Al_{Ge} (site 2 of 7) in ordered Sn0.1875Ge0.4375Si0.375 (Cm) (1 of 14 replaced) was studied in r2SCAN+SOC (remark: doubtful: it includes the strain energy of another functional's geometry), where its substitutional energy equals 0.32 eV. Ba_{La}^0 in BaLaPd2Sb2 (P-3m1) (24 atoms/cell) was studied in MVS (remark: doubtful), where its N(E) within ~0.4 eV of EF equals 0.356 states/eV per atom. The (010) surface of LaMoO4 (C2/c) (film thickness 5.7 Å) was studied in HSE06, where its calculated band-gap energy equals 1.92 eV. A vanadium dopant on a Mo site in scheelite-type calcium molybdenum oxide (1 of 8 replaced) was studied in r2SCAN, where its lattice constant a equals 5.213 Å, its lattice constant c equals 11.41 Å, its average of the 4 shortest interatomic distances from the doping site equals 1.721 Å and its per-atom volume change ΔV/V0 equals -0.288 %. Within HSE03, Ag_{Mg} in Ca5Mg (P-6m2) (1 of 4 replaced) is found to have a N(E) within ~0.4 eV of EF of 0.942 states/eV per atom. Within r2SCAN, v_{W}^0 (next to 4 Mo, 4 Ni and 4 W) in ordered W1.5Mo1.5Ni (P4mm) (32 atoms/cell) is found to have a N(E) within ~0.4 eV of EF of 0.873 states/eV per atom. ordered ZrPtSi0.75Ge0.25 (Pm) was studied in r2SCAN, where its ρ_calc equals 10.88 g/cm3, its average nearest-neighbour interatomic distance equals 2.581 Å, its lattice constant a equals 6.650 Å, its unit-cell parameter b equals 3.930 Å, its lattice constant c equals 7.603 Å and its angle between the a and c axes of the conventional cell equals 90.39 deg. Ni4CuAl5 (P4/mmm) was studied in PBEsol, where its compression modulus equals 165 GPa. Cu2SiSe3 (Cmc21) was studied in HISS, where its calculated band-gap energy equals 2.26 eV. Within PBEsol, SnPb2TeO4Br2 (Amm2) is found to have an orientationally averaged electronic relative permittivity εr,∞ of 6.637 and a zero-frequency electronic refractive index (directional average) of 2.576. Co2PdSe4 (C2/m) was studied in r2SCAN, where its mean atomic volume equals 17.7 Å³ per atom. Zn_{Ga} (site 2 of 3) in Mg2CuGa8 (Cmmm) (1 of 24 replaced) was studied in r2SCAN, where its N(E) within ~0.4 eV of EF equals 0.326 states/eV per atom. Within HSE06, ordered Sc2Mg0.5Cd0.5S4 (F-43m) is found to have a calculated band-gap energy of 2.25 eV. Within r2SCAN, v_{Rh}^0 (next to 3 Cu, 6 Rh and 5 Ti) in Ti2Rh3Cu (P-3m1) (36 atoms/cell) is found to have an average displacement of first-nearest-neighbor atoms away from the defect site of -0.063 Å and a max. displacement of host atoms of 0.249 Å. TaNbSn3S7Se3 (Cm) was studied in OFR2 (remark: doubtful: it includes the strain energy of another functional's geometry), where its mixing energy relative to Nb2Sn3S7Se3 and Ta2Sn3S7Se3 in the Cm structure equals -1.018 meV/atom. AlHfNbO6 (P4_2nm) was studied in r2SCAN, where its hole effective mass mh* harmonically averaged over directions equals 1.961 m_e.